Calculated properties

Compound, Space group, Case, measured, Functional, Remark, Result
Sb3Te2, P-3m1, -, -, r2SCAN meta-GGA, -, volume per atom 33.3 A^3/atom
Mg₂AlAsN₄, Pmn2₁, -, -, r2SCAN meta-GGA, -, conduction-band effective mass 0.31 m_e
Ba₁₂Sr₄PbTi₁₅O₄₈, R3m, -, -, r2SCANh, -, volume per atom 12.8 A^3/atom
orthorhombic CrVO₄, -, -, -, r2SCAN+U, -, energy to create one oxygen vacancy on a crystal facet 2.09 eV
PdSc7W12O48, P1, -, -, r2SCAN meta-GGA, -, volume per atom 18.2 A^3/atom
ZnTe, P6₃mc, (112̄2) facet, "ZnTe (F-43m): surface energy = 0.56 J/m² ((110) face, fracture energy, fracture experiments)", r2SCAN+rVV10, -, surface energy 0.50 J/m2
Rh₄Pt, Immm, -, -, r2SCAN meta-GGA, -, magnetization M 0.00 μB per atom
Hf2MnAl3, R-3m, -, -, r2SCAN meta-GGA, -, largest site-resolved magnetic moment 3.25 μB; J_s 0.00 T; Fermi-level spin polarization magnitude 0.00 %; ferromagnetic stabilization energy relative to the lowest competing magnetic order -8 meV per magnetic atom
Y₂Cu₂O₅, Pna2₁, (101) facet, -, r2SCAN+U, may be polar, surface energy 1.28 J/m2
LaSb3O9, Cmcm, (110) surface, -, r2SCAN meta-GGA, -, surface energy 1.37 J/m2
SrRhBi, Pnma, -, -, r2SCAN meta-GGA, -, volume per atom 25.2 A^3/atom
FeGaO₄, P2₁/c, (102̄) facet, -, r2SCAN meta-GGA, -, surface energy 1.36 J/m2